| Compound | Space group | Theory | Volume per atom [Å³ per atom] |
|---|---|---|---|
| Hf4CF3 | Pm-3m | MS0 | 13.2 |